| Compound | Space group | System | Theory | Remark | Result |
|---|---|---|---|---|---|
| GaB3N2P2 | Pm | - | hybrid DFT (HSE06) | - | density of states within about 0.2 eV of the Fermi level 0.110 states/eV per atom |
| NaZnBiSb | I4/mmm | - | DFT (LDA) | doubtful: it relaxed to a cell whose proportions differ from the given one's by over 8% | density of states within about 0.2 eV of the Fermi level 0.475 states/eV per atom |
| ThPb | I41/amd | - | PBEsol+SOC | - | density of states within about 0.2 eV of the Fermi level 0.988 states/eV per atom; mean Fermi velocity 3.360 10⁵ m/s; energy relative to the P4/mmm structure 66.82 meV/atom |
| RuCu5Al | R3m | - | DFT (LDA) | - | density of states within about 0.2 eV of the Fermi level 0.600 states/eV per atom |
| SrIr2B2 | Fddd | under biaxial strain of +4.5% in the (001) plane, other dimensions fixed | DFT-PBEsol | - | density of states within about 0.2 eV of the Fermi level 0.211 states/eV per atom; energy relative to the unstrained cell 68.57 meV/atom; mean in-plane stress, positive in tension 14.59 GPa |
| TiRhCu2 | I4/mmm | - | DFT (r2SCAN) | - | density of states within about 0.2 eV of the Fermi level 0.401 states/eV per atom; mean Fermi velocity 3.952 10⁵ m/s |
| Pd2In3 | P-3m1 | -2.4% biaxial strain in the (0001) plane | DFT (r2SCAN) | - | density of states within about 0.2 eV of the Fermi level 0.254 states/eV per atom; mean in-plane stress, positive in tension -5.162 GPa |
| Ag3Cd | Pm-3m | using the Ag3In cell parameters | DFT (r2SCAN) | - | density of states within about 0.2 eV of the Fermi level 0.267 states/eV per atom; shear modulus (Hill average) 25.25 GPa; Young's modulus (Hill average) 68.88 GPa; elastic constant C11 101.9 GPa; elastic constant C12 75.61 GPa; elastic constant C44 39.00 GPa |
| MnCoFe2 | P4/mmm | under uniaxial strain of +0.75% in the [001] direction | DFT-PBEsol | - | density of states within about 0.2 eV of the Fermi level 1.138 states/eV per atom; mean Fermi velocity 2.106 10⁵ m/s; spin polarisation near the Fermi level 5.42 %; largest spin moment on one atom 2.273 μB; magnetocrystalline anisotropy (positive for an easy axis) 0.017 meV/atom; magnetocrystalline anisotropy per volume (positive for an easy axis) 0.259 MJ/m³ |
| MnRhCoGe | F-43m | - | r2SCAN-L | - | density of states within about 0.2 eV of the Fermi level 0.272 states/eV per atom; mean Fermi velocity 6.217 10⁵ m/s; spin polarisation near the Fermi level 86.81 %; largest spin moment on one atom 3.472 μB |
| Sc2Hf3N4 | P-3m1 | - | DFT-PBEsol | - | density of states within about 0.2 eV of the Fermi level 0.320 states/eV per atom |
| VPt2S6 | P-3m1 | - | DFT (LDA) | - | density of states within about 0.2 eV of the Fermi level 0.261 states/eV per atom; spin polarisation near the Fermi level 70.75 %; largest spin moment on one atom 1.141 μB |
| BaIrCu2 | R-3m | using the BaNiCu2 cell parameters | v2-sregTM | - | density of states within about 0.2 eV of the Fermi level 0.573 states/eV per atom; mean Fermi velocity 3.903 10⁵ m/s |
| TaRhNi4 | F-43m | - | DFT-PBEsol | - | density of states within about 0.2 eV of the Fermi level 1.117 states/eV per atom; shear modulus (Hill average) 125.3 GPa; Young's modulus (Hill average) 324.3 GPa; elastic constant C11 424.1 GPa; elastic constant C12 182.2 GPa; elastic constant C44 128.3 GPa |
| Cr3C2 | P4/mbm | +0.5% biaxial strain parallel to (110) | DFT (r2SCAN) | - | density of states within about 0.2 eV of the Fermi level 0.871 states/eV per atom; energy relative to the unstrained cell 0.696 meV/atom; mean in-plane stress, positive in tension 2.775 GPa |
| HfAuNi4 | F-43m | - | DFT (r2SCAN) | - | density of states within about 0.2 eV of the Fermi level 0.588 states/eV per atom |